formula, symmetry, case, method, remark, result
Y3Si5ON9, Pbcm, -, AMSET (on r²SCAN's bands), -, photodiode electron mobility μn 21.7 cm2/V·s; photodiode hole mobility μh 21.7 cm2/V·s
Sc5Cu2In4, No. 55, -, r²SCAN, -, mean atomic volume 20.2 Å^3/atom
AgCuInGaTe4, I-4, -, r²SCAN, -, mean atomic volume 30.5 Å^3/atom
monoclinic ThC2, -, -, r²SCAN, -, minimum over directions of the r2SCAN phonon-limited resistivity ρ at room temperature 7.84 μΩ cm
Cd3ZnS4, P-43m, -, HSE, -, theoretical Eg (direct) 2.37 eV; bandgap calculated with spin–orbit coupling (SOC) 2.35 eV
ScSbO4, Cmmm, -, r²SCAN+rVV10, -, crystal density 5.42 g/cc; energy above the convex hull of competing phases -78 meV/atom; energy of cohesion 5.69 eV/atom
Th2PtAs2, P63/mmc, -, rev-vdW-DF2, -, net spin moment 0.00 μ_B/atom
HgZn3Te4, No. 31, -, "r²SCAN+rVV10, harmonic", -, "lowest phonon frequency at cell-doubling wave vectors from r2SCAN (negative values denote imaginary modes) 25 cm-1; max. phonon frequency at q = 0 (r2SCAN, without NAC) 188 cm-1; r2SCAN-calculated lowest optical vibrational frequency at Γ (minus sign for imaginary modes) 26 cm-1; mode-averaged phonon frequency ω_avg from the r2SCAN meta-GGA 117 cm-1; r2SCAN-calculated energy of zero-point motion 21.8 meV/atom; ω_upper/ω_lower of the lowest phonon gap (r2SCAN, 1 if none) 1.13"
HoFe6Ga6, Immm, (011) surface, r²SCAN, -, surface energy γ 1.86 J m⁻²
CaGe4O9(02-21) surface, No. 150, -, r²SCAN, -, surface energy γ 1.02 J m⁻²
Cd4BeS5, No. 82, -, HSE, -, theoretical Eg (direct) 2.59 eV; bandgap calculated with spin–orbit coupling (SOC) 2.57 eV; crystal density 4.53 g/cc; energy above the convex hull of competing phases 31 meV/atom
Fe5Sn, No. 164, -, r²SCAN+rVV10, -, crystal density 8.48 g/cc; energy above the convex hull of competing phases 32 meV/atom; energy of cohesion 4.65 eV/atom; DOS(EF) 0.54 per eV per atom
Ho2V2C3, C2/m, (31-1) surface, r²SCAN, -, vacuum work function 3.33 eV
Li11TiAs5, Cm, -, r²SCAN, -, mean atomic volume 16.7 Å^3/atom
Sc3InO, No. 221, -, GGA-PBEsol, -, intrinsic resistivity at 300 K 26.1 μΩ cm
Cu2MgSiSe2S2, No. 5, -, r²SCAN, -, "max. principal κL (300 K, BTE, r2SCAN) 4.91 W m⁻¹ K⁻¹; r2SCAN-BTE orientationally averaged lattice thermal conductivity at room temperature in the isotopically pure limit 4.54 W m⁻¹ K⁻¹; fractional four-phonon contribution to the inverse lifetime of heat-carrying phonons at room temperature from Boltzmann transport theory at the r2SCAN level 12.3 %; phonon mean free path at which the normalized cumulative κL reaches 0.5 (BTE with r2SCAN, T = 300 K) 132.3 nm; a-axis lattice thermal conductivity at room temperature (r2SCAN, phonon BTE) 4.52 W m⁻¹ K⁻¹; lattice contribution to the thermal conductivity along b at room temperature (Boltzmann transport, r2SCAN meta-GGA) 4.52 W m⁻¹ K⁻¹"
Nb3Te, No. 223, -, "r²SCAN, for the best-conducting or the mean polarisation", above a zero of ε1 at 0.73 eV that is too damped to count, energy of the lowest-lying plasmon mode for the most conducting or the mean polarization 20.31 eV
RbCaAs, P4/nmm, -, r²SCAN+rVV10, -, E_form -1.04 eV/atom
CoHf2N2, No. 139, compare: mixture, RPBE, -, V0 (RPBE) 12.05 Å^3/atom; formation energy computed using the RPBE functional -1.212 eV/atom; highest RPBE on-site magnetic moment 0.77 μ_B
AgGe2As3(021) surface, No. 9, -, r²SCAN, -, surface energy γ 0.49 J m⁻²
HgSnAs2, I-42d, -, HSE06+D3, -, E_form -0.03 eV/atom
A15 V3As, -, -, r²SCAN, -, "r2SCAN square-wire resistivity ρ (w = 8 nm, T = 300 K, any SOC correction included) 99.9 μΩ cm; Drude scattering time τ at room temperature 12.61 fs; r2SCAN Ziman electron-phonon resistivity at 77 K, SOC-corrected where applicable 5.45 μΩ cm; r2SCAN plasma frequency 2.27 eV; phonon-limited TCR at room temperature (r2SCAN, including any SOC correction) 0.409 % per K; maximum-to-minimum directional resistivity ratio from r2SCAN with any spin-orbit coupling correction 1.00"
NdCu3Ga4O12, No. 204, -, "r²SCAN+U with the gap of HSE06, with independent particles", -, thin-film extinction coefficient (k) at λ = 248 nm 0.93; real part of the film's complex refractive index at 248 nm 1.79
MgZrAl2, No. 123, -, r²SCAN, -, crystal density 3.84 g/cc; energy above the convex hull of competing phases 52 meV/atom; DOS(EF) 0.27 per eV per atom